At the SevenNet-l3i5 (machine-learned potential) level, Cd4MgZnN4 (cadmium magnesium zinc nitride) (P4/mmm, No. 123) ((1+1) SL) shows a polycrystalline shear modulus in the Voigt-Reuss-Hill approximation of 25.13 GPa and a Young's modulus E in the Hill approximation of 68.59 GPa.
At the PET-OMAD-S (machine-learned potential) level, Pd2GeSi (Pmn2_1, No. 31) shows a polycrystalline shear modulus in the Voigt-Reuss-Hill approximation of 53.95 GPa, a Young's modulus E in the Hill approximation of 144.3 GPa and a largest normal-mode wavenumber at the simulation cell's Brillouin-zone center of 361.3 cm-1.
According to MACE-MPA-0 (machine-learned potential), Sr2HfTaO6 (P4/mmm) (1 + 1 superlattice) has a polycrystalline shear modulus in the Voigt-Reuss-Hill approximation of 79.78 GPa, a Young's modulus E in the Hill approximation of 206.2 GPa, a ν_VRH of 0.292, an aggregate compressional wave velocity VP of 5.985 km s⁻¹, a vt (polycrystal) of 3.243 km s⁻¹ and a Debye temperature ΘD from the average sound velocity of 449.1 K.
At the SevenNet-l3i5 (machine-learned potential) level, Zn4Se2TeS (Pm, No. 6) ((1+1) SL) shows a polycrystalline shear modulus in the Voigt-Reuss-Hill approximation of 19.34 GPa, a Young's modulus E in the Hill approximation of 51.90 GPa and a largest normal-mode wavenumber at the simulation cell's Brillouin-zone center of 278.9 cm-1.
According to PET-OMat-S (machine-learned potential), intermetallic Ti4CoNiCu2 (P4mm, No. 99) ((1+1) SL) has a polycrystalline shear modulus in the Voigt-Reuss-Hill approximation of 60.77 GPa, a Young's modulus E in the Hill approximation of 158.7 GPa, a largest normal-mode wavenumber at the simulation cell's Brillouin-zone center of 297.2 cm-1, a ν_VRH of 0.306, an aggregate compressional wave velocity VP of 5.772 km s⁻¹ and a vt (polycrystal) of 3.053 km s⁻¹.
According to PET-OMat-S (machine-learned potential), TiNiCo2Si2 (titanium nickel cobalt silicide) (Pmc2_1, No. 26) ((1+1) SL) has a polycrystalline shear modulus in the Voigt-Reuss-Hill approximation of 69.24 GPa, a Young's modulus E in the Hill approximation of 184.4 GPa, a largest normal-mode wavenumber at the simulation cell's Brillouin-zone center of 489.8 cm-1, a ν_VRH of 0.332, an aggregate compressional wave velocity VP of 6.569 km s⁻¹ and a vt (polycrystal) of 3.295 km s⁻¹.
According to PET-OMAD-S (machine-learned potential), intermetallic CaZrIr4 (Pmma, No. 51) ((2+2) SL) has a polycrystalline shear modulus in the Voigt-Reuss-Hill approximation of 83.28 GPa, a Young's modulus E in the Hill approximation of 220.0 GPa, a ν_VRH of 0.321, an aggregate compressional wave velocity VP of 4.638 km s⁻¹, a vt (polycrystal) of 2.383 km s⁻¹ and a Debye temperature ΘD from the average sound velocity of 309.1 K.
According to r²SCAN, zinc-blende AlP (F-43m) has a polycrystalline shear modulus in the Voigt-Reuss-Hill approximation of 52.01 GPa, a Young's modulus E in the Hill approximation of 131.1 GPa, a C11 of 137.9 GPa, a C12 of 67.45 GPa, a C44 of 67.57 GPa and a ν_VRH of 0.260.